Simulation summary

Crystal, System, Method, Remark, Result
clean monoclinic HfO2(001) slab, "Al atom (bonded to 3 C, and to O of the surface) of intact adsorbed AlMe3, adsorbate coverage of 0.95 per nm²", PBEsol ΔSCF on r2SCAN+rVV10 geometries, "its lab check passed, but had no case like this; the surface is metastable, as it has a lower form; its calibration, in a metal, may not carry over; at best metastable, as a reacted form is lower", "Al 2p3/2 core-level binding energy (CLBE, from the surface's pre-adsorption vacuum level, aligned to one measured peak) 78.10 eV"
(101) surface of α-cristobalite SiO2 with 4.9 Q³ silanols/nm², "band of the bend of OH bonded to Hf (one mode per cell) at the reacting site after the step Hf-O-H* + SiH(NMe2)3 → Hf-O-SiH(NMe2)2* + HNMe2 (earlier: HfCl4 binds at O-H and loses Cl as HCl, then H2O replaces the grafted group's Cl with OH, releasing HCl (three times)), in-plane cell area of 1.6 nm²", GGA-PBEsol, "not checked against measurements; the product may have lower forms; less sure, as it couples to atoms that were held", per-cell infrared absorption intensity for light polarized normal to the surface 5.9 km/mol